Simulation summary

Within rVV10, ZrMoTe4 in Pmmn is found to have an atomic volume of 29 Å³/atom.
Nb4VCN4 in P-6m2 was studied in rSCAN, where its atomic volume equals 11 Å³/atom.
MgV2Cl6 in C2/m, no. 12 was studied in r2SCAN+D3(BJ) (remark: not the ground state), where its atomic volume equals 22 Å³/atom.
Ta8AlGaGe2 in P422, no. 89 (+2.4% biaxial strain in the (001) plane) was studied in r2SCAN+SOC, where its atomic volume equals 17 Å³/atom.